Computed values

| crystal | system | functional | remark | result |
|---|---|---|---|---|
| wurtzite AlN | Os incorporated on the Al sublattice (OsAl), charge 0, spin 1/2, about Cs symmetry | r²SCAN on HSE06 geometries | - | net spin on all the Al atoms 0.09 electrons; net spin on all the N atoms 0.28 electrons; net spin on all the Os atoms 0.62 electrons |
| theta-Al2O3 | Si–Ga complex (SiAl–GaAl), charge 0, spin 1/2, on the Al site with 4 O at a mean 1.77 Å and the Al site with 4 O at a mean 1.77 Å, about C1 symmetry | PBEsol on HSE06 geometries | this charge is never the stable one | net spin on all the Al atoms 0.08 electrons; net spin on all the Ga atoms 0.22 electrons; net spin on all the O atoms 0.48 electrons; net spin on all the Si atoms 0.22 electrons |